DFT results

Compound & Symmetry & System & Method & Remark & Result \\
\hline
gas-phase dissociative ionization e⁻ + FeCpEt(CO)2 → FeEt(CO)2 + Cp⁺ + 2 e⁻ & - & - & PBE0-D3(BJ)//ωB97X-D3(BJ) & not checked against measurements & thermochemical threshold energy at 0 K 11.27 eV \\
reaction CH2CH(CH2)O* + O* → CH2CH(CH)O* + OH* on the Ir(100) surface & - & - & harmonic transition-state theory on RPBE//rev-vdW-DF2 & - & log10 of the forward rate constant in s⁻¹ (200 °C, per site at unit coverages) 3.2; log10 of the forward rate constant in s⁻¹ (300 °C, per site at unit coverages) 4.9; log10 of the forward rate constant in s⁻¹ (400 °C, per site at unit coverages) 6.1; log10 of the backward rate constant in s⁻¹ (300 °C, per site at unit coverages) 4.4 \\
amorphous In-Ga mixed oxide with a molar In-to-Ga ratio of 1:2 & - & Ga atom (bonded to 4 O; 3.82 Å from the defect) at an O vacancy holding one H (charge -1; as H on metal; the missing O was bonded to 1 In and 2 Ga; nearest metals Ga at 1.6 Å, In at 1.7 Å, Ga at 2.1 Å, Ga at 3.2 Å and Ga at 3.8 Å) & r²SCAN & such values missed their lab check; a learned potential made the glass; metals trap two of the electrons, and in HSE06 such forms are almost never as stable as charge +1 & quadrupole coupling C_Q of ⁷¹Ga -9.9 MHz; field-gradient asymmetry η 0.66 \\
HfO2 & Pca21 & C on O's site next to Si on Hf's site, charge +1, spin 1/2, on the O site with 4 Hf at a mean 2.18 Å, about C1 symmetry, nucleus: O with 1 C at 1.43 Å and 3 Hf at 2.13 to 2.36 Å, 1.43 Å from the atom with the most spin & HSE06 & the electron may be partly the host's own & principal ¹⁷O hyperfine value (smallest in size) 5.11 MHz; principal ¹⁷O hyperfine value (middle in size) 7.20 MHz; principal ¹⁷O hyperfine value (largest in size) -38.5 MHz; core-polarization part of the isotropic ¹⁷O hyperfine coupling 11.1 MHz \\